Simulation summary

* (110) AuSbTe surface in C2/c, 12.6 Å thick: HSE06 hybrid DFT computed lowest direct bandgap 0.758 eV